DFT results

r2SCAN predicts that LiBeCO$_3$F [R3, #146] has a mass density of 1.89 g/cm3, an E$_{hull}$ (compound itself excluded from the hull) of 16 meV per atom and a cohesive energy per atom of 5.56 eV/atom.
r2SCAN gives CoFeNb [Cmcm, #63] a mass density of 8.51 g/cm3, an E$_{hull}$ (compound itself excluded from the hull) of 84 meV per atom, a cohesive energy per atom of 5.34 eV/atom and a DOS at the Fermi level of 0.96 per eV per atom.